DFT results

## a-InGaZnO4 obtained at a quenching rate of 270 K ps⁻¹, In atom (bonded to 6 O; 3.18 Å from the defect) at interstitial H (charge +1; as a hydroxyl; nearest metals Zn at 2.4 Å, In at 2.6 Å, Ga at 2.6 Å, In at 2.8 Å and In at 2.9 Å)
LAK on r2SCAN geometries results
remark: such values missed their lab check, which had only other elements; a learned potential made the glass
quadrupole coupling constant C_Q of ¹¹⁵In: 262 MHz

## In-Ga-O in the amorphous phase (In:Ga at. ratio 1:1), In atom (bonded to 5 O at 2.12 to 2.26 Å), pristine structure from quench run 4
DFT-r2SCAN results
remark: such values missed their lab check, which had only other elements; a learned potential made the glass
quadrupole coupling constant C_Q of ¹¹⁵In: 261 MHz
electric-field-gradient (EFG) asymmetry η: 0.67

## In-Ga-Zn oxide (amorphous, 4:2:3 metal atomic ratio), In atom (bonded to 5 O at 2.04 to 2.17 Å), pristine structure from quench run 6
r2SCAN with semicore states results
remark: such values missed their lab check, which had only other elements; a learned potential made the glass
quadrupole coupling constant C_Q of ¹¹⁵In: -133 MHz

## In-Ga-Zn oxide (amorphous, 4:1:1 metal atomic ratio), In atom (with a share of the trapped electrons; neighbours O at 2.14, 2.15, 2.20 and 2.22 Å; nearest metal In at 3.02 Å; 1.61 Å from the defect) at an O vacancy (charge 0; the missing O was bonded to 4 In; nearest metals In at 1.6 Å, In at 2.0 Å, In at 2.2 Å, In at 2.6 Å and Ga at 3.7 Å)
LAK on r2SCAN geometries results
remark: such values missed their lab check, which had only other elements; a learned potential made the glass; it may ionize in a larger cell
quadrupole coupling constant C_Q of ¹¹⁵In: 164 MHz
electric-field-gradient (EFG) asymmetry η: 0.87

## In-Ga-Zn oxide (amorphous, 2:1:1 metal atomic ratio), In atom (bonded to 6 O; 2.66 Å from the defect) at interstitial H (charge -1; as a hydroxyl; nearest metals Ga at 2.4 Å, In at 2.7 Å, In at 2.7 Å, In at 2.8 Å and In at 2.8 Å)
HSE06 on r2SCAN geometries results
remark: such values missed their lab check, which had only other elements; a learned potential made the glass; metals trap two of the electrons, and in HSE06 such forms are almost never as stable as charge +1
quadrupole coupling constant C_Q of ¹¹⁵In: 287 MHz

## amorphous form of In2O3, In atom (bonded to 6 O; 2.66 Å from the defect) (the higher in coupling of 2 such) at an O vacancy holding two H (charge +2; as one H on metal and a hydroxyl; the missing O was bonded to 4 In; nearest metals In at 2.0 Å, In at 2.3 Å, In at 2.4 Å, In at 3.0 Å and In at 3.7 Å)
DFT-r2SCAN results
remark: such values missed their lab check, which had only other elements; a learned potential made the glass
quadrupole coupling constant C_Q of ¹¹⁵In: 219 MHz
electric-field-gradient (EFG) asymmetry η: 0.32

## amorphous In-Ga oxide (In:Ga = 3:1), In atom (with a share of the trapped electrons; neighbours O at 2.10, 2.24, 2.28, 2.31 and 2.35 Å; nearest metal Ga at 2.83 Å; 1.9 Å from the defect) at an O vacancy (charge 0; the missing O was bonded to 2 In and 2 Ga; nearest metals Ga at 1.8 Å, In at 1.9 Å, Ga at 2.2 Å, In at 2.7 Å and Ga at 3.3 Å)
HSE06 on r2SCAN geometries results
remark: such values missed their lab check, which had only other elements; a learned potential made the glass; it may ionize in a larger cell
quadrupole coupling constant C_Q of ¹¹⁵In: 176 MHz
electric-field-gradient (EFG) asymmetry η: 0.53

## In-Zn-O in the amorphous phase (In:Zn at. ratio 1:1), In atom (bonded to 5 O at 2.05 to 2.36 Å), pristine structure from quench run 4
LAK on r2SCAN geometries results
remark: such values missed their lab check, which had only other elements; a learned potential made the glass
quadrupole coupling constant C_Q of ¹¹⁵In: 270 MHz

## In-Zn-O in the amorphous phase (In:Zn at. ratio 1:2), In atom (bonded to 6 O; 3.33 Å from the defect) at an O vacancy holding two H (charge 0; as two H on metals; the missing O was bonded to 2 In and 2 Zn; nearest metals Zn at 1.9 Å, In at 2.1 Å, In at 2.2 Å, Zn at 3.0 Å and Zn at 3.3 Å)
LAK on r2SCAN geometries results
remark: such values missed their lab check, which had only other elements; a learned potential made the glass
quadrupole coupling constant C_Q of ¹¹⁵In: 250 MHz

## In-Ga-Zn oxide (amorphous, 2:1:3 metal atomic ratio), In atom (bonded to 6 O at 2.06 to 2.38 Å), pristine structure from quench run 2
HSE06 on r2SCAN geometries results
remark: such values missed their lab check, which had only other elements; a learned potential made the glass; the sign means little, as η is near 1
quadrupole coupling constant C_Q of ¹¹⁵In: -308 MHz

## In-Ga-Zn oxide (amorphous, 5:1:3 metal atomic ratio), In atom (bonded to 6 O; 3.88 Å from the defect) at an O vacancy (charge +2; the missing O was bonded to 2 In and 1 Zn; nearest metals Zn at 2.2 Å, In at 2.3 Å, In at 2.7 Å, Zn at 3.2 Å and In at 3.3 Å)
LAK on r2SCAN geometries results
remark: such values missed their lab check, which had only other elements; a learned potential made the glass
quadrupole coupling constant C_Q of ¹¹⁵In: 221 MHz

## In-Ga-Zn oxide (amorphous, 2:1:2 metal atomic ratio), In atom (bonded to 6 O; 3.28 Å from the defect) at an O vacancy (charge +2; the missing O was bonded to 3 In and 1 Zn; nearest metals In at 2.1 Å, Zn at 2.1 Å, In at 2.3 Å, In at 2.7 Å and In at 3.3 Å)
LAK on r2SCAN geometries results
remark: such values missed their lab check, which had only other elements; a learned potential made the glass
quadrupole coupling constant C_Q of ¹¹⁵In: -231 MHz

## amorphous In-Ga-Zn oxide (In:Ga:Zn = 2:3:1), In atom (bonded to 6 O at 2.07 to 2.48 Å), defect-free, quenched sample 2
LAK on r2SCAN geometries results
remark: such values missed their lab check, which had only other elements; a learned potential made the glass; the sign means little, as η is near 1
quadrupole coupling constant C_Q of ¹¹⁵In: 223 MHz

## In-Ga-Zn oxide (amorphous, 3:1:2 metal atomic ratio), In atom (neighbours O at 2.04, 2.15, 2.16 and 2.29 Å; H at 1.85 Å; nearest metal In at 3.22 Å; 1.85 Å from the defect) at an O vacancy holding one H (charge +1; as H on metal; the missing O was bonded to 2 In, 1 Ga and 1 Zn; nearest metals In at 2.0 Å, In at 2.2 Å, Ga at 2.3 Å, Zn at 2.9 Å and Ga at 3.3 Å)
HSE06 on r2SCAN geometries results
remark: such values missed their lab check, which had only other elements; a learned potential made the glass
quadrupole coupling constant C_Q of ¹¹⁵In: 181 MHz
electric-field-gradient (EFG) asymmetry η: 0.39

## amorphous In-Ga-Zn oxide (In:Ga:Zn = 1:3:2), In atom (bonded to 5 O; to 6 O without the defect; 2.59 Å from the defect) at an O vacancy (charge 0; the missing O was bonded to 3 In and 1 Ga; nearest metals Ga at 1.7 Å, In at 2.2 Å, In at 2.5 Å, In at 2.6 Å and Zn at 3.1 Å)
LAK on r2SCAN geometries results
remark: such values missed their lab check, which had only other elements; a learned potential made the glass; the sign means little, as η is near 1
quadrupole coupling constant C_Q of ¹¹⁵In: -71 MHz